r2SCAN+D3(BJ)-ATM run on Sc₃B₅N₈ (P3m1), same cell size and shape as Al₃B₅N₈ finished: density of electronic states g(E) within roughly 0.4 eV on either side of the Fermi level = 0.240 states/eV per atom
DFT-r2SCAN run on TiTaAl₄ (Imma) finished: density of electronic states g(E) within roughly 0.4 eV on either side of the Fermi level = 0.441 states/eV per atom
rSCAN run on Al₄HfZrC₅ (R3m), biaxial ε_∥ = +1.2%, (0001) plane finished: density of electronic states g(E) within roughly 0.4 eV on either side of the Fermi level = 0.140 states/eV per atom
DFT-PBE run on WV3O8 (Cmmm) finished: density of electronic states g(E) within roughly 0.4 eV on either side of the Fermi level = 0.462 states/eV per atom, near-E_F spin polarization = 76.77 %
DFT-PBEsol run on Pt7PdGeSi7 (Pm), +1.5% uniaxial strain along [001], other dimensions held finished: density of electronic states g(E) within roughly 0.4 eV on either side of the Fermi level = 0.277 states/eV per atom, total energy per atom referenced to zero strain = 2.734 meV per atom, uniaxial stress (+ tensile, − compressive) = 3.972 GPa
PBE+D3(BJ) run on VNb₃S₄Se₄ (P3̄m1) finished: density of electronic states g(E) within roughly 0.4 eV on either side of the Fermi level = 0.547 states/eV per atom, near-E_F spin polarization = 2.84 %
DFT (LDA) run on Ti₂GeSi₃ (C222) finished: density of electronic states g(E) within roughly 0.4 eV on either side of the Fermi level = 0.367 states/eV per atom
DFT-PBEsol run on K₄As₃ (Cmcm) finished: density of electronic states g(E) within roughly 0.4 eV on either side of the Fermi level = 0.278 states/eV per atom
PBE+D3(BJ) run on TaWS₂Se₂ (P3m1) (remark: doubtful) finished: density of electronic states g(E) within roughly 0.4 eV on either side of the Fermi level = 0.348 states/eV per atom
PBE+D3(BJ) run on MoW3Te8 (Pm), -1.2% uniaxial strain along [100] finished: density of electronic states g(E) within roughly 0.4 eV on either side of the Fermi level = 0.296 states/eV per atom, total energy per atom referenced to zero strain = 1.532 meV per atom, uniaxial stress (+ tensile, − compressive) = -1.716 GPa
DFT-PBE run on V₃PdZn₈ (P4/mmm) (remark: not the ground state; doubtful) finished: density of electronic states g(E) within roughly 0.4 eV on either side of the Fermi level = 0.626 states/eV per atom, near-E_F spin polarization = 17.32 %, highest spin moment of any atom = 1.592 μ_B
DFT-PBE run on TiRu2IrO8 (P2/m), -0.8% uniaxial strain along [100] finished: density of electronic states g(E) within roughly 0.4 eV on either side of the Fermi level = 0.592 states/eV per atom, total energy per atom referenced to zero strain = 0.259 meV per atom, uniaxial stress (+ tensile, − compressive) = -0.920 GPa
DFT-PBEsol run on TaWN₂ (P6̄) finished: density of electronic states g(E) within roughly 0.4 eV on either side of the Fermi level = 0.472 states/eV per atom
DFT-r2SCAN run on HfTi₅C₃N₃ (Pm), +4.5% [001]/[010] shear strain finished: density of electronic states g(E) within roughly 0.4 eV on either side of the Fermi level = 0.305 states/eV per atom
vdW-DF-cx run on SnGe (Pm), +3.38% shear strain between [010] and [001] finished: density of electronic states g(E) within roughly 0.4 eV on either side of the Fermi level = 0.089 states/eV per atom, total energy per atom referenced to zero strain = 2.735 meV per atom, shear stress τ = 0.848 GPa
revPBE run on CaHf₄O₈ (R3̄m) finished: density of electronic states g(E) within roughly 0.4 eV on either side of the Fermi level = 0.296 states/eV per atom